First-principles data

Within LAK on r2SCAN geometries, an In atom (bonded to 6 O at 2.09 to 2.36 Å) in a-InGaZnO4 model prepared by cooling at 270 K/ps (defect-free, quenched sample 7) (remark: such values missed their lab check, which had only other elements; a learned potential made the glass) is found to have a ¹¹⁵In quadrupolar coupling constant C_Q of 108 MHz.
An In atom (bonded to 6 O; 2.69 Å from the defect) at interstitial H (charge -1; as H on metal; nearest metals In at 1.7 Å, In at 1.9 Å, In at 2.7 Å, In at 2.8 Å and In at 3.4 Å) in amorphous In-Zn-O with In:Zn = 1:1 was studied in HSE06 on r2SCAN geometries (remark: such values missed their lab check, which had only other elements; a learned potential made the glass; usually not the lowest form at this charge), where its ¹¹⁵In quadrupolar coupling constant C_Q equals -156 MHz.